Simulation summary

| Formula | Symmetry | System | Theory | Length of the most stretched Ge–Ge bond at 35% shear strain [Å] |
|---|---|---|---|---|
| Ge | Fd-3m | ordered alloy with B on 1 of 16 Ge sites, neutral Ge15B cell of symmetry F-43m, in shear on (111) along [11-2], other stresses relaxed | r²SCAN | 2.703 |